DFT results

HSE03 run on Tl2ZrSe3 (P21/m), (010) slab, 6.0-Å-thick slab finished: ionization potential = 5.64 eV
hybrid DFT (HSE06) run on VPt5Ni6 (Immm), (001) slab, 11.3-Å-thick slab finished: work function = 5.10 eV
DFT (LDA) run on ScNb2Si2 (P4/mbm), (100) slab, 17.1-Å-thick slab (remark: doubtful: it includes the strain energy of another functional's geometry) finished: surface energy = 2.85 J/m²
DFT (r2SCAN) run on Y3Cu4Zn2 (C2/m), (010) slab, 4.3-Å-thick slab finished: density of states within about 0.2 eV of the Fermi level = 0.706 states/eV per atom
DFT-PBEsol run on GdPt2Ge2 (P4/nmm), (100) slab, 6.4-Å-thick slab finished: net magnetic moment = 1.42 μB per atom
PET-OMat-S (machine-learned potential) run on VGaO3 (Cmcm), (010) slab, 6.0-Å-thick slab (remark: not the ground state) finished: surface energy = 0.55 J/m²
hybrid DFT (HSE06) run on SnPbS2 (Pmmm) finished: calculated gap between filled and empty levels = 0.144 eV
DFT-PBEsol run on SrScCuSeTe2 (Cmcm), neutral Sc on the Sr site, 36-atom supercell, referenced to the pure elements finished: formation energy = 1.99 eV
DFT-PBEsol run on paratellurite (tellurium dioxide), (101) slab, 12.2-Å-thick slab finished: electron affinity = 3.55 eV
r²SCAN+D3(BJ) run on 4Hc-TaSe2 (P63mc), Hf substituting for Ta (site 1 of 2), 1 in 16 (remark: doubtful: the cells may differ in a second way, such as a distortion that only some of them made, so their differences needn't come from the stated change) finished: density of states within about 0.4 eV of the Fermi level = 0.545 states/eV per atom
r²SCAN+D3(BJ) run on Sb4S2SeTe3 (Cm), sheet, 3 layers finished: mean distance to the nearest neighbour = 2.792 Å, height between the outermost atoms = 27.07 Å, mean spacing of the layers = 9.948 Å
DFT-PBEsol run on La3Mn2N5 (Immm) (remark: not the ground state) finished: net magnetic moment = 0.39 μB per atom
SOGGA run on Mg2ScZn (I4/mmm), (100) surface, 11.3 Å film (remark: doubtful: it includes the strain energy of another functional's geometry) finished: surface energy = 1.24 J/m²
HISS run on Sc2Te3 (scandium(III) telluride) (Fddd), (001) slab, 6.1-Å-thick slab (remark: doubtful: it includes the strain energy of another functional's geometry) finished: surface energy = 0.41 J/m²
hybrid DFT (HSE06) run on Hf2TiO6 (P42/mnm) finished: formation energy = -3.45 eV per atom
DFT-PBEsol run on GeSiO4 (Pmmm) finished: hole mass (harmonic mean over directions) = 1.297 m_e